cubic perovskite AgF3Mg
functional: PBE+D3(BJ)
volume: 12.2 Å³/atom

Cd3MgO6Zn2 in P3m1, P3m1 order with 25% unlike pairs
functional: MACE-MPA-0 (machine-learned potential)
volume: 14.6 Å³/atom

Ni4Cd3Ge3 in P2/m, at 10 GPa
functional: PET-OMat-S (machine-learned potential)
volume: 14.8 Å³/atom

GeSnTe2 in R-3m, +3.6% biaxial strain in the (0001) plane
functional: PBEsol
volume: 29.3 Å³/atom